DFT results

As measured, TaN (phase not stated) has a formation enthalpy of -58.2 kcal/mol, or -1.26 eV/atom (298 K). DFT (LDA) predicts that delta-TaN (space group Fm-3m) has a formation enthalpy of -1.30 eV per atom.
BLYP predicts that Y₂PICl₂ (space group Pmmm) (remark: doubtful: it includes the strain energy of another functional's geometry) has a formation enthalpy of -1.61 eV per atom.
MACE-MPA-0 (machine-learned potential) gives TiSi₃O₈ (space group C2/m) a formation enthalpy of -2.84 eV per atom.
DFT-PBE gives SrPbHf₂O₆ (space group P4/mmm) a formation enthalpy of -2.94 eV per atom.
vdW-DF-C09 gives Ba₄SbNbS₈ (space group C2/m) (remark: doubtful: it includes the strain energy of another functional's geometry) a formation enthalpy of -1.82 eV per atom.
PET-OMat-S (machine-learned potential) gives Ti4Pt3RuSi8 (space group Pm) a formation enthalpy of -0.51 eV per atom.
DFT-PBE predicts that Y5CoSn3 (space group P63/mcm) has a formation enthalpy of -0.65 eV per atom.
SevenNet-l3i5 (machine-learned potential) predicts that InGa₄AlP₆ (space group P3m1) has a formation enthalpy of -0.40 eV per atom.
DFT-PBE gives Sr₂PbSnO₆ (space group C2/m) a formation enthalpy of -1.96 eV per atom.
DFT-PBE gives NaLi₂CuS₂ (space group P-6m2) a formation enthalpy of -0.74 eV per atom.
PBE+D3(BJ) gives Ga4TeSe2S (space group P3m1) (P3m1 order with 0% unlike pairs) a formation enthalpy of -0.51 eV per atom.
MACE-MPA-0 (machine-learned potential) gives RuNiCoAl₂ (space group I4mm) a formation enthalpy of -0.23 eV per atom.
Measurements on NaHS (R-3m) find a formation enthalpy of -238.9 kJ/mol, or -0.8253 eV/atom (298.15 K). PBEsol+D3 predicts that NaHS (space group P2₁/m) has a formation enthalpy of -0.85 eV per atom.
PET-MAD-S 1.6 (machine-learned potential) predicts that In₆P₅As (space group C222) has a formation enthalpy of -0.37 eV per atom.
DFT-PBE gives HfSnSi2O8 (space group I-4) (remark: doubtful: it includes the strain energy of another functional's geometry) a formation enthalpy of -2.48 eV per atom.
LAK gives Zr3SiO8 (space group P2/m) (remark: doubtful: it includes the strain energy of another functional's geometry) a formation enthalpy of -3.41 eV per atom.
PET-OMat-S (machine-learned potential) gives K3Na3Li6As4 (space group Cm) a formation enthalpy of -0.46 eV per atom.
RPBE predicts that Fe₃Co₂Pt (space group P4/mmm) (remark: doubtful: it includes the strain energy of another functional's geometry) has a formation enthalpy of -0.11 eV per atom.
DFT-PBEsol gives SnWS3Se (space group P3m1) (remark: doubtful: it includes the strain energy of another functional's geometry) a formation enthalpy of -0.38 eV per atom.
PBE+U gives GdNiSn (space group Pnma) a formation enthalpy of -0.63 eV per atom.
DFT-PBE gives Na2ZnGeO4 (space group C2221) (remark: doubtful: it includes the strain energy of another functional's geometry) a formation enthalpy of -1.68 eV per atom.
SevenNet-0 (machine-learned potential) predicts that MgZn₂S₂Se (space group P3m1) has a formation enthalpy of -0.95 eV per atom.
DFT (LDA) gives Fe₄Mn (space group Fmmm) (remark: doubtful: it includes the strain energy of another functional's geometry) a formation enthalpy of 0.04 eV per atom.
DFT-PBEsol gives MnCoNi (space group I4mm) (remark: doubtful) a formation enthalpy of 0.02 eV per atom.
DFT-PBE predicts that Pd₃Ni₃GeSi₂ (space group P-6) has a formation enthalpy of -0.57 eV per atom.
MACE-MPA-0 (machine-learned potential) predicts that Ga₃PAs₂ (space group P3m1) has a formation enthalpy of -0.37 eV per atom.
LAK predicts that PbGeSSe (space group P4/mmm) (remark: doubtful: it includes the strain energy of another functional's geometry) has a formation enthalpy of -0.26 eV per atom.
MACE-MPA-0 (machine-learned potential) predicts that InGaPBi (space group Pmm2) (remark: doubtful: it relaxed to a cell whose proportions differ from the given one's by over 8%) has a formation enthalpy of -0.09 eV per atom.
PBE+D3(BJ) gives Zn2Hg2SeSTe2 (space group Pmm2) a formation enthalpy of -0.33 eV per atom.
RPBE predicts that In₂PSb (space group P-4m2) (remark: doubtful: it includes the strain energy of another functional's geometry) has a formation enthalpy of -0.15 eV per atom.
DFT-PBE predicts that Fe₄GaS₈ (space group F-43m) (remark: not the ground state) has a formation enthalpy of -0.41 eV per atom.
DFT-PBEsol gives CoCuAl (space group I4mm) a formation enthalpy of -0.22 eV per atom.